Compound	System	Functional	Remark	Fraction of the a-axis ionic permittivity due to the soft mode	Soft-mode fraction of the ionic dielectric tensor component ε<sub>ion</sub>,bb	Fraction of the c-axis ionic permittivity due to the soft mode
perovskite phase of BaSnO<sub>3</sub>	(111) film, 0% epitaxial strain, R-3c structure, pseudocubic cell with a ≤ b ≤ c	GGA-PBEsol	the same calculation in r2SCAN+rVV10 missed its lab check; its symmetry isn't settled; the gap is narrow, which makes responses unsure; r2SCAN+rVV10 missed a lab check of how strain shifts anatase's soft mode	0.14	0.14	0.14